{"compound": "BiCdO3", "space_group": "R3, #146", "method": "LDA", "elastic constant C44 [GPa]": 31.20, "Poisson's ratio (Hill average)": 0.359, "longitudinal speed of sound in a polycrystal [km/s]": 4.373, "transverse speed of sound in a polycrystal [km/s]": 2.053, "elastic Debye temperature [K]": 284.4}
{"compound": "ordered Hf0.5Ti0.5NbO4", "space_group": "Pmm2, #25", "system": "neutral antisite titanium on the niobium sublattice (site 1 of 2), 24 atoms per supercell", "method": "PBEsol", "density of states within about 0.4 eV of the Fermi level [states/eV per atom]": 0.232}
{"compound": "(10-10)-oriented Al3PtHf3Ge2 surface", "space_group": "P-62m, #189", "system": "5.9 Å thick film", "method": "r2SCAN", "mean distance to the nearest neighbour [Å]": 2.631, "distance between the film's outermost nuclei [Å]": 4.405, "shortest distance between two atoms [Å]": 2.584}
{"compound": "Cu4MnSc5", "space_group": "P4/mmm, #123", "method": "HSE06", "calculated band gap [eV]": 0.00}
{"compound": "(100)-oriented zircon-type VTmO4 surface", "system": "3.5 Å thick film", "method": "PBEsol", "mean distance to the nearest neighbour [Å]": 1.793, "distance between the film's outermost nuclei [Å]": 2.503, "shortest distance between two atoms [Å]": 1.695}
{"compound": "(110)-oriented CsCl-type AlY surface", "system": "12.6 Å thick film", "method": "r²SCAN+rVV10", "density of states within about 0.2 eV of the Fermi level [states/eV per atom]": 0.471}
{"compound": "Cr2FeKO8", "space_group": "C2/m, #12", "system": "neutral chromium vacancy, 36 atoms per supercell", "method": "r2SCAN", "remark": "not the ground state; doubtful", "net spin moment of the cell [μB]": 15}
{"compound": "V3Mo3Sb2", "space_group": "R32", "system": "(10-10) surface, 6.1 Å film", "method": "PBEsol", "density of states within about 0.2 eV of the Fermi level [states/eV per atom]": 0.948}
{"compound": "Sn3Lu5", "space_group": "P6_3/mcm, #193", "system": "titanium-for-lutetium substitution (8-fold site), dopant: Ti, 10%", "method": "r2SCAN", "density of states within about 0.4 eV of the Fermi level [states/eV per atom]": 0.491, "spin polarisation near the Fermi level [%]": 18.10}
{"compound": "PbSnTe2", "space_group": "R-3m", "method": "PBEsol", "volume [Å³/atom]": 32.3}
{"compound": "CuCo3", "space_group": "R-3m, #166", "method": "MEAM (force field)", "elastic constant C44 [GPa]": 62.88, "Poisson's ratio (Hill average)": 0.330, "longitudinal speed of sound in a polycrystal [km/s]": 5.760, "transverse speed of sound in a polycrystal [km/s]": 2.901, "elastic Debye temperature [K]": 431.5}
{"compound": "ordered LuSe0.75S0.25", "space_group": "Pm-3m, #221", "method": "optB88-vdW", "density of states within about 0.4 eV of the Fermi level [states/eV per atom]": 0.474}
{"compound": "CsTe", "space_group": "Pbam", "method": "PBEsol", "hole mass (harmonic mean over directions) [m_e]": 0.558}
{"compound": "(100)-oriented Al2GaMn surface", "space_group": "I4/mmm, #139", "system": "3.7 Å thick film", "method": "PBEsol", "work function [eV]": 3.99}
{"compound": "LaNiCu2", "space_group": "R3m", "system": "(11-20) surface, 6.2 Å film", "method": "PBEsol", "surface energy [J/m2]": 1.41}
{"compound": "V4NbZr", "space_group": "F-43m, #216", "system": "titanium-for-zirconium substitution, substituted fraction x = 1/4", "method": "HSE06", "density of states within about 0.4 eV of the Fermi level [states/eV per atom]": 1.214}
{"compound": "AlIn5As6", "space_group": "P-1, #2", "system": "neutral antisite indium on the aluminum sublattice, 48-atom cell, chemical potentials of the pure elements", "method": "LDA", "remark": "doubtful: it includes the strain energy of another functional's geometry", "formation energy [eV]": 0.14}
{"compound": "(10-10)-oriented Ni3Pt surface", "space_group": "R-3m, #166", "system": "6.8 Å thick film", "method": "r2SCAN", "surface energy [J/m2]": 2.07}
{"compound": "ordered Al2Te1.5S1.5", "space_group": "Cm, #8", "method": "HSE06", "density [g/cm³]": 3.474, "mean distance to the nearest neighbour [Å]": 2.379, "lattice constant a [Å]": 12.46, "lattice constant b [Å]": 7.292, "lattice constant c [Å]": 7.241, "β of the conventional cell [°]": 121.5}
{"compound": "SeO2", "space_group": "Pmc21", "method": "LAK", "onset of strong absorption (10 per μm) [eV]": 4.770, "reflectance at 589 nm [%]": 11.75, "refractive index at 589 nm": 2.043, "extinction coefficient at 589 nm": 0.000, "refractive index at 193 nm": 2.127, "extinction coefficient at 193 nm": 1.153, "measured": "SeO2 (P42/mbc): refractive index 1.76 (at 589 nm)"}
{"compound": "GaCd2LiS4", "space_group": "I-42m, #121", "system": "neutral gallium vacancy, 32 atoms per supercell", "method": "HSE06", "calculated widest gap near the Fermi level [eV]": 1.742, "calculated gap between filled and empty levels [eV]": 0.923, "net spin moment of the cell [μB]": 3, "largest spin moment on one atom [μB]": 0.410}
{"compound": "(11-20)-oriented ordered AlP0.2Sb0.8 surface", "space_group": "R3m, #160", "system": "8.5 Å thick film", "method": "PBEsol", "electron affinity [eV]": 4.28}
{"compound": "Cu2SiSeTe2", "space_group": "Cmc21", "method": "MACE-MPA-0 (machine-learned potential)", "volume [Å³/atom]": 24.9}
{"compound": "(100)-oriented AuRbS2 surface", "space_group": "P4/mbm, #127", "system": "15.3 Å thick film", "method": "PET-OMat-S (machine-learned potential)", "surface energy [J/m2]": 0.15}